Calculated properties

| formula | system | functional | remark | initial-state O 1s binding energy relative to the average for oxygen in the defect-free film [eV] | initial-state ΔBE(O 1s) vs. the same atom without the defect [eV] |
|---|---|---|---|---|---|
| non-crystalline InGaZnO4 | O atom (bonded to 1 In, 1 Ga and 1 Zn; 3.27 Å from the defect) at interstitial H (charge +1; as a hydroxyl; nearest metals In at 2.4 Å, In at 2.7 Å, Zn at 2.8 Å, Ga at 2.8 Å and In at 2.9 Å) | r²SCAN | not checked against measurements; a learned potential made the glass; without the cell's charged background, about 0.2 eV higher per unit of positive charge; with the core hole its sign may differ | -0.17 | 0.22 |